{"compound": "gaseous Nd(iPr-guan)3", "system": "from the C2/c polymorph, 4 formula units per primitive cell", "method": "rev-vdW-DF2", "net dipole moment [D]": 0.03, "average Nd–N bond length [Å]": 2.485}
{"compound": "gaseous H2S", "method": "ωB97X-D3(BJ)", "permanent electric dipole moment (μ) [D]": 1.16}
{"compound": "gaseous YCp3", "method": "ωB97X-D3(BJ)", "permanent electric dipole moment (μ) [D]": 0.02}
{"compound": "gaseous Lu(C9H15O2)3(phen) (C9H15O2 has SMILES CC(C)C(=O)C=C([O-])C(C)C)", "system": "from the crystal with space group P21/c, 4 formula units per primitive cell, hypothetical packing copied from the Dy analogue", "method": "rev-vdW-DF2", "net dipole moment [D]": 6.17, "average Lu–O bond length [Å]": 2.252, "average Lu–N bond length [Å]": 2.518}
{"compound": "gaseous Ru(C9H15N2Si)2(cod) (C9H15N2Si has SMILES Cc1cc[n-]c(=N[Si](C)(C)C)c1)", "system": "from the C2/c polymorph, 4 formula units per primitive cell", "method": "rev-vdW-DF2", "net dipole moment [D]": 1.31, "average Ru–N bond length [Å]": 2.120, "average Ru–C bond length [Å]": 2.173}
{"compound": "gaseous MoH(OSi(OSiH3)3)(MeCp)(CO)(NO)", "method": "ωB97X-D3(BJ)", "permanent electric dipole moment (μ) [D]": 5.42}
{"compound": "gaseous Co(CO)(NO)(NMe3)", "system": "name: carbonyl(nitrosyl)(trimethylamine)cobalt", "method": "ωB97M-V without VV10//ωB97X-D3(BJ)", "remark": "spin-contaminated", "magnitude of the dipole moment [D]": 6.73}
{"compound": "gaseous Rh(N(CH3)2)F5", "method": "ωB97X-D3(BJ)", "remark": "spin-contaminated", "permanent electric dipole moment (μ) [D]": 8.99}
{"compound": "gaseous Ti(CH3O)2Cl2", "method": "ωB97X-D3(BJ)", "permanent electric dipole moment (μ) [D]": 4.60}
{"compound": "gaseous Sr(C13H25N2)2 (C13H25N2 has SMILES CC(=CC(C)=NC(C)(C)C)[N-]C(C)(C)C)", "system": "from the P21/c polymorph, 4 formula units per primitive cell", "method": "rev-vdW-DF2", "net dipole moment [D]": 0.56, "average Sr–N bond length [Å]": 2.486, "average Sr–C bond length [Å]": 3.013}
{"compound": "gaseous AlH(CH3C(O)O)(CH3)", "method": "ωB97X-D3(BJ)", "permanent electric dipole moment (μ) [D]": 2.63}
{"compound": "gaseous WO2BrCl", "method": "ωB97X-D3(BJ)", "permanent electric dipole moment (μ) [D]": 1.94}
{"compound": "gaseous Sn(C2H5)2", "method": "ωB97X-D3(BJ)", "permanent electric dipole moment (μ) [D]": 0.60}
{"compound": "gaseous AlC14H32NO, the monomer of Al2(C6H14NO)2(tBu)4 (C6H14NO has SMILES CC(C)(C)NCC[O-])", "system": "from the crystal with space group P21/c, 2 formula units per primitive cell, hypothetical packing copied from the Ga analogue", "method": "rev-vdW-DF2", "net dipole moment [D]": 5.92}
{"compound": "gaseous GaC12H26NO3, the monomer of Ga2(C11H23NO3)2(Me)2 (C11H23NO3 has SMILES COCCN(CC(C)(C)[O-])CC(C)(C)[O-])", "system": "from the crystal with space group P-1, 1 formula unit per primitive cell, hypothetical packing copied from the Al analogue", "method": "rev-vdW-DF2", "net dipole moment [D]": 5.45, "lowest normal-mode frequency (harmonic) [cm^-1]": 23}
{"compound": "gaseous W(GeH2Cl)Cl4", "method": "ωB97X-D3(BJ)", "permanent electric dipole moment (μ) [D]": 2.60}
{"compound": "gaseous Nb(SiH3)(CO)4", "method": "ωB97X-D3(BJ)", "permanent electric dipole moment (μ) [D]": 3.34}
{"compound": "gaseous WHCp2(SH)", "method": "ωB97X-D3(BJ)", "permanent electric dipole moment (μ) [D]": 4.16}